Calculated properties

When the H-decorated V_O near the interface between the (001) face of monoclinic HfO2 and amorphous SiO2 (located in the monoclinic-phase HfO2, 0.2 Å off interface #1) is calculated with TASK (remark: one site in one model; the passivant doesn't stay bonded at the defect; the defect moves or rebonds away from this site; includes a wider rearrangement of the stack; its depth differs with its charge; the same calculation in HSE06 missed its lab check), the defect level (+3/+1) measured from the valence band edge of monoclinic HfO2 is 3.25 eV.